Calculated properties

Calculations on the (001) face of RbFeS₂ in #15 (4.8 Å film) with LDA yield a work function of 4.69 eV.

Calculations on CrMoRu₆ in #187 with HSE06 yield an energy of formation of 0.15 eV per atom.

With r2SCAN0, we obtain for the neutral Mn self-interstitial (Mnᵢ) in Ba₂PoMnO₆ in #225 (40-atom cell) (remark: not the ground state) a net spin moment of the cell of 17 μB and a largest spin moment on one atom of 3.769 μB.

Calculations on a neutral Al vacancy (site 1 of 2) in YNi2Al3 in P6/mmm (36-atom cell) with HSE06 yield a density of states within about 0.4 eV of the Fermi level of 0.368 states/eV per atom.

Calculations on the (010) face of LaYS₃ in #11 (11.9 Å film) with HISS yield an ionization potential of 6.18 eV.

Calculations on an ultrathin sheet of SbSe₂ in #12 (2 layers) with HSE06+D3 yield a calculated band gap of 1.48 eV.

With LDA, we obtain for Au substituting for Cu (AuCu) in MnCuGa in #194 (1 in 12) (remark: doubtful: it includes the strain energy of another functional's geometry) a substitution energy of 0.31 eV.

With BLYP, we obtain for a neutral S vacancy (site 4 of 4) in Bi5S7 in C2/m (36-atom cell, Bi-rich) (remark: doubtful: it includes the strain energy of another functional's geometry) a defect formation energy of 0.39 eV.

With PBEsol, we obtain for S substituting for Te (site 1 of 2) in Pb8Se5Te3 in C2/m (1 in 9) a substitution energy of -0.21 eV.

With TM, we obtain for a neutral Hf-site vacancy (VHf) (14-fold site) in Hf₃Rh₄In in #166 (32-atom cell) a density of states within about 0.4 eV of the Fermi level of 0.663 states/eV per atom.

With r2SCAN, we obtain for La3Al2I2 in P-1 a density of states within about 0.4 eV of the Fermi level of 0.602 states/eV per atom.

With r2SCAN+SOC, we obtain for the (10-10) face of K₂NaBi in #194 (9.8 Å film) (remark: doubtful: it includes the strain energy of another functional's geometry) a surface energy of 0.43 J/m².

Calculations on TiIrCoSi in #216 with r2SCAN+SOC (remark: not the ground state) yield a net moment of 0.50 μB per atom.

Calculations on the (001) face of ScTi₅Co₆ in #71 (12.6 Å film) with r2SCAN (remark: doubtful) yield a calculated band gap of 0.00 eV.

Calculations on As substituting for Mg in MgMoN2 in P63/mmc (1 in 8) with PBEsol yield a substitution energy of 6.04 eV.

Calculations on Ag substituting for Hg (AgHg) in HgP₂ in #194 (12.5% Ag) with r2SCAN yield a mean distance from the doped site to its 12 nearest neighbours of 3.378 Å and a change in volume per atom of 3.515 %.

With LDA, we obtain for CoRhCu₂Al₄ in #35 (remark: doubtful: it includes the strain energy of another functional's geometry) an energy of mixing from RhCuAl2 and CoCuAl2 in the Cmme structure of 10.53 meV/atom.

Calculations on delafossite PdCoO₂ in #166 with AM05 yield a density of states within about 0.4 eV of the Fermi level of 0.334 states/eV per atom.

With HSE12, we obtain for Rb₃TaSe₂Po₂ in #42 a calculated band gap of 2.40 eV.

Calculations on a neutral Te-site vacancy (VTe) in Zr₂Se₃Te in #12 (36-atom cell) with rVV10 yield a density of states within about 0.4 eV of the Fermi level of 0.380 states/eV per atom.

Calculations on the (010) face of GaAl₄AsSb₄ in #44 (10.7 Å film) with r2SCAN yield an ionization potential of 5.07 eV.

With MACE-MPA-0 (machine-learned potential), we obtain for a neutral Rh antisite on the Pt site (RhPt) in ScRh₂PtB in #123 (30-atom cell, from the pure elements) a defect formation energy of -0.01 eV.

Calculations on Ni substituting for Si in Sc3Si2 in P4/mbm (1 in 12) with r2SCAN yield a density of states within about 0.4 eV of the Fermi level of 0.796 states/eV per atom.

Calculations on Sr substituting for Y (SrY) in YRhAu₂ in #123 (1 in 8) with HSE06 (remark: doubtful) yield a substitution energy of 1.63 eV.